Simulation summary

With DD-RSH-CAM, we obtain for the point defect Li_Cd in zinc-blende cadmium telluride (remark: a charge may not be stable; a further charge may be stable; this method missed its lab check) a highest stable charge of 1 e and a lowest stable charge of -1 e.
With HSE06 on r2SCAN+rVV10 geometries, we obtain for Pca2₁ Hf0.5Zr0.5O2 with 3.12% Ba on cation sites, compensated by vacancies on 1.56% of O sites (film orientation (111), biaxial strain +2%, one Zr16Hf15BaO63 SQS, switching path: uniform, via Pbcm, oxygen through the cation planes) (remark: not checked against measurements) a switching barrier of 181.3 meV per formula unit.
Calculations on diffusion of Si along the (20-21)[1-210] symmetric tilt GB in hcp Ru with DFT-r2SCAN (remark: this method missed its lab check) yield an energy of the substitutional Si above the most stable state of Si there of 0.00 eV and an energy of the pair of substitutional Si and a vacancy on Ru sites above the most stable state of Si there of 1.68 eV.
Calculations on SF6 adsorbate on an unpassivated Si0.5Ge0.5(100) substrate, p(2×2) buckled-dimer reconstruction (0.82 intact molecules per nm²) with r2SCAN+rVV10 (remark: one random arrangement of the alloy; at best metastable, as a reacted form is lower in r2SCAN+rVV10) yield a net Bader charge on the adsorbate of -0.05 e and a vacuum level shift on adsorption of -0.11 eV.
With PBEsol (partly with r2SCAN force constants) + T-matrix and Boltzmann transport, we obtain for the point defect Ta_Al in α-aluminum oxide (RTA at 300 K, 1×10^20 uncharged defects per cm³, each with 2 unpaired electrons) (remark: the same calculation in r2SCAN missed its lab check; leaves out scattering by the defect's spin or reorientation; may not be converged in the phonon mesh; sensitive to a small gap between the defect's levels) a phonon frequency (below which 50% of the heat is carried) of 5.3 THz and a phonon mean free path (below which 50% of the heat is carried) of 21 nm.
With rev-vdW-DF2, we obtain for cyclo[CH(SiH2)CHCHCHCH](ads) → cyclo[CH(SiH)CHCHCHCH](ads) + H(ads) over Si-terminated Mo5Si3 (110) (remark: this method missed its lab check) an activation barrier from the adsorbed reactant of 0.52 eV.
With ωB97M-V/C-PCM//B3LYP-D4, we obtain for Si–Ge bond cleavage in Si(OH)3-Ge(SiH3)3 (a cluster model of SiGe) by OH⁻ in aqueous solution (associative pathway, 3 additional explicit waters, etchant concentration 1 mol/L) (remark: this method missed its lab check; the change with temperature is unreliable; ωB97M-V's barriers for Ge and SiGe are far above those from measured etch rates) a log10 of the Eyring rate per bond in s⁻¹ (80 °C, 1 mol/L of etchant) of 4.9.
Calculations on an O atom (bonded to 2 In and 1 Zn; 3.03 Å from the defect) at an O vacancy (charge 0; the missing O was bonded to 2 In and 2 Zn; nearest metals In at 1.2 Å, Zn at 2.0 Å, In at 2.5 Å, Zn at 2.7 Å and Zn at 3.6 Å) in amorphous InZnO_x (In/Zn = 1/5) with HSE06 on r2SCAN geometries (remark: such values missed their lab check; a learned potential made the glass) yield a quadrupole coupling C_Q of ¹⁷O of 4.64 MHz.
With DFT-r2SCAN, we obtain for a free-standing (010) slab, 0.67 nm thick, of orthorhombic NiSi (nickel monosilicide) (space group Pnma, No. 62) (4 atomic planes, ordered array of 3.5 Cl adatoms per nm² on the upper surface) a relaxed interlayer spacing (layers 1 and 2 from the top) of 1.513 Å, a relaxed interlayer spacing (layers 2 and 3 from the top) of 1.665 Å and a relaxed interlayer spacing (layers 3 and 4 from the top) of 1.575 Å.
With PBEsol ΔSCF on r2SCAN+rVV10 geometries, we obtain for a C atom (bonded to 3 H and C; 1.9 Å above the adsorbate-free surface's top heavy atom; one of 7 alike) of intact adsorbed Hf(NEt2)4 on hydroxylated monoclinic HfO2 (-111) facet with 2.3 terminal OH and 2.3 μ-OH groups per nm² (coverage 0.57 × 10¹⁴ cm⁻²) (remark: its lab check passed, but had no case like this; at best metastable, as a reacted form is lower) a core-level C 1s binding energy (from the vacuum level of the adsorbate-free surface, calibrated to one measured line) of 289.21 eV.
With rev-vdW-DF2, we obtain for the formation of Ti5Si3(s) + 10 C6H6(g) + 6 SiHI3(g) + 6 H2(g) from 5 Ti(C6H6)2(g) + 9 SiH2I2(g) (remark: this method missed its lab check, putting depositions too far uphill) an electronic reaction energy of -6.31 eV, a reaction free energy with each gas at 1 bar (200 °C) of -10.73 eV, a reaction free energy with each gas at 1 bar (300 °C) of -11.62 eV and a reaction free energy with each gas at 1 bar (400 °C) of -12.53 eV.
Calculations on B hopping between interstitial positions in tetragonal Ti2N (dititanium nitride) (space group P42/mnm, No. 136) with r2SCAN+rVV10 on rescaled r2SCAN geometries (remark: not checked against measurements) yield a migration barrier for diffusion along [001] (without zero-point energy) of 0.53 eV and a migration barrier for diffusion along [001] (with zero-point energy from r2SCAN) of 0.50 eV.